First-principles data

Within HSE06 + SOC, holes in Na2GeTeO6 (space group P-31c) (remark: The holes are so heavy that they may hop rather than move in bands, which the calculation assumes) is found to have a Seebeck coefficient at room temperature and a carrier concentration of 1e+18 cm⁻³ of 897 μV K⁻¹, a Seebeck coefficient at room temperature and a carrier concentration of 1e+19 cm⁻³ of 699 μV K⁻¹, a Seebeck coefficient at room temperature and a carrier concentration of 1e+20 cm⁻³ of 501 μV K⁻¹ and a Seebeck coefficient at room temperature and a carrier concentration of 1e+21 cm⁻³ of 302 μV K⁻¹.

Within HSE06 + SOC, electrons in AuInSe2 (space group I-42m) is found to have a Seebeck coefficient at room temperature and a carrier concentration of 1e+18 cm⁻³ of -371 μV K⁻¹, a Seebeck coefficient at room temperature and a carrier concentration of 1e+19 cm⁻³ of -185 μV K⁻¹, a Seebeck coefficient at room temperature and a carrier concentration of 1e+20 cm⁻³ of -68 μV K⁻¹ and a Seebeck coefficient at room temperature and a carrier concentration of 1e+21 cm⁻³ of -32 μV K⁻¹.

Positive charge carriers (holes) in Ag2 Ge1 O3 (space group No. 36) was studied in HSE06 + SOC, where its Seebeck coefficient at room temperature and a carrier concentration of 1e+18 cm⁻³ equals 597 μV K⁻¹, its Seebeck coefficient at room temperature and a carrier concentration of 1e+19 cm⁻³ equals 400 μV K⁻¹, its Seebeck coefficient at room temperature and a carrier concentration of 1e+20 cm⁻³ equals 215 μV K⁻¹ and its Seebeck coefficient at room temperature and a carrier concentration of 1e+21 cm⁻³ equals 93 μV K⁻¹.

Electrons in YbMg2Bi2 (space group P-3m1) was studied in r²SCAN + SOC (remark: The undoped crystal's own electrons and holes change the coefficient by 10 μV/K or more up to 10²⁰ per cm³ at 300 K, up to 10²⁰ at 600 K and up to 10²¹ at 900 K, and the second set's often at heavier doping and lower temperature too. Those values hang on the overlap, and on giving electrons and holes the same relaxation time. r2SCAN can close a real gap), where its Seebeck coefficient at room temperature and a carrier concentration of 1e+18 cm⁻³ equals -65 μV K⁻¹, its Seebeck coefficient at room temperature and a carrier concentration of 1e+19 cm⁻³ equals -64 μV K⁻¹, its Seebeck coefficient at room temperature and a carrier concentration of 1e+20 cm⁻³ equals -62 μV K⁻¹ and its Seebeck coefficient at room temperature and a carrier concentration of 1e+21 cm⁻³ equals -34 μV K⁻¹.

Holes in Cs2SiS3 (space group C2/m) was studied in r²SCAN + SOC (remark: The holes are so heavy that they may hop rather than move in bands, which the calculation assumes), where its Seebeck coefficient at room temperature and a carrier concentration of 1e+18 cm⁻³ equals 721 μV K⁻¹, its Seebeck coefficient at room temperature and a carrier concentration of 1e+19 cm⁻³ equals 522 μV K⁻¹, its Seebeck coefficient at room temperature and a carrier concentration of 1e+20 cm⁻³ equals 324 μV K⁻¹ and its Seebeck coefficient at room temperature and a carrier concentration of 1e+21 cm⁻³ equals 125 μV K⁻¹.

Within HSE06 + SOC, n-type carriers in Ca2 Hf7 O16 (space group No. 148) is found to have a Seebeck coefficient at room temperature and a carrier concentration of 1e+18 cm⁻³ of -731 μV K⁻¹, a Seebeck coefficient at room temperature and a carrier concentration of 1e+19 cm⁻³ of -533 μV K⁻¹, a Seebeck coefficient at room temperature and a carrier concentration of 1e+20 cm⁻³ of -334 μV K⁻¹ and a Seebeck coefficient at room temperature and a carrier concentration of 1e+21 cm⁻³ of -130 μV K⁻¹.

Electrons in ZnSn2F6 (space group P21/c) was studied in r²SCAN + SOC, where its Seebeck coefficient at room temperature and a carrier concentration of 1e+18 cm⁻³ equals -584 μV K⁻¹, its Seebeck coefficient at room temperature and a carrier concentration of 1e+19 cm⁻³ equals -388 μV K⁻¹, its Seebeck coefficient at room temperature and a carrier concentration of 1e+20 cm⁻³ equals -204 μV K⁻¹ and its Seebeck coefficient at room temperature and a carrier concentration of 1e+21 cm⁻³ equals -66 μV K⁻¹.

N-type carriers in ordered Mg0.5Zn0.5O (space group No. 166) was studied in HSE06 + SOC, where its Seebeck coefficient at room temperature and a carrier concentration of 1e+18 cm⁻³ equals -339 μV K⁻¹, its Seebeck coefficient at room temperature and a carrier concentration of 1e+19 cm⁻³ equals -157 μV K⁻¹ and its Seebeck coefficient at room temperature and a carrier concentration of 1e+20 cm⁻³ equals -43 μV K⁻¹.

Within HSE06 + SOC, n-type carriers in Ni1 P4 Si3 (space group No. 121) is found to have a Seebeck coefficient at room temperature and a carrier concentration of 1e+18 cm⁻³ of -558 μV K⁻¹, a Seebeck coefficient at room temperature and a carrier concentration of 1e+19 cm⁻³ of -361 μV K⁻¹, a Seebeck coefficient at room temperature and a carrier concentration of 1e+20 cm⁻³ of -173 μV K⁻¹ and a Seebeck coefficient at room temperature and a carrier concentration of 1e+21 cm⁻³ of -46 μV K⁻¹.

Electrons in Sn2P2S6 (space group Pc) was studied in r²SCAN + SOC, where its Seebeck coefficient at room temperature and a carrier concentration of 1e+18 cm⁻³ equals -542 μV K⁻¹, its Seebeck coefficient at room temperature and a carrier concentration of 1e+19 cm⁻³ equals -345 μV K⁻¹, its Seebeck coefficient at room temperature and a carrier concentration of 1e+20 cm⁻³ equals -154 μV K⁻¹ and its Seebeck coefficient at room temperature and a carrier concentration of 1e+21 cm⁻³ equals -33 μV K⁻¹.

Positive charge carriers (holes) in Br6 Cs2 Po1 (space group No. 225) was studied in HSE06 + SOC, where its Seebeck coefficient at room temperature and a carrier concentration of 1e+18 cm⁻³ equals 706 μV K⁻¹, its Seebeck coefficient at room temperature and a carrier concentration of 1e+19 cm⁻³ equals 507 μV K⁻¹, its Seebeck coefficient at room temperature and a carrier concentration of 1e+20 cm⁻³ equals 308 μV K⁻¹ and its Seebeck coefficient at room temperature and a carrier concentration of 1e+21 cm⁻³ equals 104 μV K⁻¹.

Within HSE06 + SOC, positive charge carriers (holes) in Mo3 O8 Zn2 (space group No. 186) (remark: The holes are so heavy that they may hop rather than move in bands, which the calculation assumes) is found to have a Seebeck coefficient at room temperature and a carrier concentration of 1e+18 cm⁻³ of 808 μV K⁻¹, a Seebeck coefficient at room temperature and a carrier concentration of 1e+19 cm⁻³ of 610 μV K⁻¹, a Seebeck coefficient at room temperature and a carrier concentration of 1e+20 cm⁻³ of 411 μV K⁻¹ and a Seebeck coefficient at room temperature and a carrier concentration of 1e+21 cm⁻³ of 211 μV K⁻¹.

Within r²SCAN + SOC, n-type carriers in ordered Ba0.5Sr0.25Ca0.25Te (space group No. 10) is found to have a Seebeck coefficient at room temperature and a carrier concentration of 1e+18 cm⁻³ of -483 μV K⁻¹, a Seebeck coefficient at room temperature and a carrier concentration of 1e+19 cm⁻³ of -289 μV K⁻¹, a Seebeck coefficient at room temperature and a carrier concentration of 1e+20 cm⁻³ of -120 μV K⁻¹ and a Seebeck coefficient at room temperature and a carrier concentration of 1e+21 cm⁻³ of -31 μV K⁻¹.

Positive charge carriers (holes) in Ag5 F2 O4 V1 (space group No. 38) was studied in r²SCAN + SOC (remark: The undoped crystal's own electrons and holes change the coefficient by 10 μV/K or more up to 10¹⁹ per cm³ at 900 K, and the second set's often at heavier doping and lower temperature too. Those values hang on the gap, and on giving electrons and holes the same relaxation time. r2SCAN usually makes a gap too narrow. HSE06 gives these bands a gap of 1.97 eV), where its Seebeck coefficient at room temperature and a carrier concentration of 1e+18 cm⁻³ equals 685 μV K⁻¹, its Seebeck coefficient at room temperature and a carrier concentration of 1e+19 cm⁻³ equals 486 μV K⁻¹, its Seebeck coefficient at room temperature and a carrier concentration of 1e+20 cm⁻³ equals 288 μV K⁻¹ and its Seebeck coefficient at room temperature and a carrier concentration of 1e+21 cm⁻³ equals 96 μV K⁻¹.

Within HSE06 + SOC, n-type carriers in P2 Rb2 S6 (space group No. 71) is found to have a Seebeck coefficient at room temperature and a carrier concentration of 1e+18 cm⁻³ of -565 μV K⁻¹, a Seebeck coefficient at room temperature and a carrier concentration of 1e+19 cm⁻³ of -368 μV K⁻¹, a Seebeck coefficient at room temperature and a carrier concentration of 1e+20 cm⁻³ of -184 μV K⁻¹ and a Seebeck coefficient at room temperature and a carrier concentration of 1e+21 cm⁻³ of -48 μV K⁻¹.

Within HSE06 + SOC, electrons in Ga2P3O9F3 (space group P63/m) is found to have a Seebeck coefficient at room temperature and a carrier concentration of 1e+18 cm⁻³ of -414 μV K⁻¹, a Seebeck coefficient at room temperature and a carrier concentration of 1e+19 cm⁻³ of -223 μV K⁻¹ and a Seebeck coefficient at room temperature and a carrier concentration of 1e+20 cm⁻³ of -73 μV K⁻¹.